Computed values

- (0001)-oriented zinc metagermanate surface (space group P3_112): r2SCAN meta-GGA surface energy 0.55 J/m2
- Ca2Cd2As2Se (space group R-3m), (01-18) surface: r2SCAN+rVV10 surface energy 0.73 J/m2
- (0001)-oriented Ca4Sn3Te7 surface (space group R-3m): r2SCAN+rVV10 surface energy 0.42 J/m2
- (101)-oriented Zr3Si surface (space group P4_2/n): r2SCAN meta-GGA surface energy 1.85 J/m2
- (011)-oriented Li7BiS2 surface (space group Pnma): r2SCAN+rVV10 surface energy 0.62 J/m2
- (22-1)-oriented CrTiO5 surface (space group Cc), ISPIN = 1: r2SCAN meta-GGA surface energy 0.45 J/m2
- Y2SnSb (space group Cmcm), (010) surface: r2SCAN meta-GGA surface energy 0.65 J/m2
- (511)-oriented ZrGa2 surface (space group Cmmm): r2SCAN meta-GGA surface energy 1.48 J/m2
- (010)-oriented Rb2MgZn2Si2H10 surface (space group P-1): r2SCAN meta-GGA surface energy 0.14 J/m2
- (100)-oriented Cd29In2Se24S8 surface (space group P-42m): r2SCAN+rVV10 surface energy 0.65 J/m2
- (100)-oriented Ba4Al6O12Te surface (space group I-43m): r2SCAN meta-GGA surface energy 1.36 J/m2
- (100)-oriented C15 HfMo2 surface: r2SCAN meta-GGA surface energy 3.05 J/m2
- (310)-oriented rubidium germanium chloride surface (space group Pna2_1): r2SCAN+rVV10 surface energy 0.21 J/m2
- (101)-oriented Ba3Y2MoO9 surface (space group Immm): r2SCAN meta-GGA surface energy 1.03 J/m2
- (021)-oriented MnWSb7(BF4)7F36 surface (space group Cmm2): r2SCAN+rVV10 surface energy 0.09 J/m2
- Ru2AlSi (space group Fm-3m), (331) surface: r2SCAN meta-GGA surface energy 2.52 J/m2
- (103)-oriented Ce2BiO6 surface (space group I4/mmm): r2SCAN+rVV10 surface energy 0.95 J/m2
- (102)-oriented ordered Hf0.25Zr0.75O2 surface (space group P-1): r2SCAN meta-GGA surface energy 1.48 J/m2
- Nb6Ni16Ge3As4 (space group I4/mmm), (112) surface, no spin: r2SCAN meta-GGA surface energy 1.88 J/m2
- (20-1)-oriented CuVMoO6 surface (space group C2/m): r2SCAN+U+rVV10 surface energy 0.45 J/m2
- (221)-oriented TlInCl2 surface (space group P4mm): r2SCAN+rVV10 surface energy 0.30 J/m2
- (110)-oriented Sc3RuCl4 surface (space group I4/m): r2SCAN+rVV10 surface energy 0.19 J/m2
- (102)-oriented Ti4RuO10 surface (space group P4_2/mnm): r2SCAN meta-GGA surface energy 1.34 J/m2
- (100)-oriented Sc13Ru7IrPt6Si surface (space group P1): r2SCAN meta-GGA surface energy 1.96 J/m2
- (11-20)-oriented LiCu2NbS4 surface (space group P3_1): r2SCAN meta-GGA surface energy 0.51 J/m2
- (0001)-oriented ordered K0.5Na1.5LiSb surface (space group R-3m): r2SCAN+rVV10 (remark: may be polar) surface energy 0.54 J/m2
- (22-41)-oriented YHfTaB6 surface (space group P-6m2): r2SCAN meta-GGA surface energy 2.78 J/m2
- (11-20)-oriented NaPbBi7Si6O24 surface (space group P3): r2SCAN meta-GGA surface energy 0.64 J/m2
- (321)-oriented LiMg11Zn4Te16 surface (space group I-42m): r2SCAN meta-GGA surface energy 0.45 J/m2
- NiB (space group Cmcm), (110) surface, no spin: r2SCAN meta-GGA surface energy 2.05 J/m2
- (001)-oriented copper germanate surface (space group P-1): r2SCAN+U+rVV10 surface energy 0.38 J/m2
- (111)-oriented K6LiAl3Ge2O12 surface (space group P1): r2SCAN meta-GGA (remark: perhaps lowered by a distortion) surface energy 0.85 J/m2